DFT results

Task: estimate the r2SCAN meta-GGA result for tetragonal Tm2GeS (I41/amd, #141).
Answer: D_calc 8.29 g cm⁻³, decomposition energy (negative if stable) -28 meV/atom and total DOS at the Fermi energy 0.13 per eV per atom

Task: estimate the r2SCAN+rVV10 result for CdInPSe (R3m).
Answer: D_calc 5.22 g cm⁻³, decomposition energy (negative if stable) 18 meV/atom and cohesive energy 3.08 eV atom⁻¹

In the lab, Dy2O3 (Ia-3) shows a density of 8.16 g/cm³.
Q: What does r2SCAN meta-GGA give for monoclinic dysprosia (C2/m, #12)?
A: The D_calc is 9.06 g cm⁻³ and the decomposition energy (negative if stable) is 27 meV/atom.

Q: What does r2SCAN meta-GGA give for PbZn2GeN4 (Pmn21)?
A: The D_calc is 7.54 g cm⁻³, the decomposition energy (negative if stable) is 203 meV/atom and the cohesive energy is 3.57 eV atom⁻¹.

Task: estimate the r2SCAN+rVV10 result for triclinic Ga11CoSe30 (P1, #1).
Answer: D_calc 5.07 g cm⁻³, decomposition energy (negative if stable) 51 meV/atom and cohesive energy 3.27 eV atom⁻¹

Task: estimate the r2SCAN+rVV10 result for tetragonal HgAg2SiSe4 (I-4, #82).
Answer: D_calc 6.20 g cm⁻³, decomposition energy (negative if stable) 20 meV/atom and cohesive energy 3.13 eV atom⁻¹

Task: estimate the r2SCAN meta-GGA result for orthorhombic Ga13Nb5 (Cmmm, #65).
Answer: D_calc 7.96 g cm⁻³, decomposition energy (negative if stable) -5 meV/atom, cohesive energy 4.20 eV atom⁻¹ and total DOS at the Fermi energy 0.29 per eV per atom

Q: What does r2SCAN meta-GGA give for triclinic AuSm3O6 (P-1, #2)?
A: The D_calc is 8.55 g cm⁻³ and the decomposition energy (negative if stable) is -11 meV/atom.

Q: What does r2SCAN meta-GGA give for tetragonal Ga18NiNd4 (I4/mmm, #139)?
A: The D_calc is 7.13 g cm⁻³, the decomposition energy (negative if stable) is 33 meV/atom and the total DOS at the Fermi energy is 0.27 per eV per atom.

Q: What does GGA-PBEsol give for monoclinic Hf2Y2N3 (C2/m, #12)?
A: The D_calc is 9.24 g cm⁻³, the decomposition energy (negative if stable) is 22 meV/atom and the total DOS at the Fermi energy is 0.33 per eV per atom.

Task: estimate the r2SCAN+D4 result for AgBi4Te6I (P3m1) (no spin).
Answer: D_calc 7.36 g cm⁻³

Task: estimate the r2SCAN+rVV10 result for monoclinic UNaCl6 (C2/m, #12).
Answer: D_calc 3.46 g cm⁻³, decomposition energy (negative if stable) -32 meV/atom and cohesive energy 3.92 eV atom⁻¹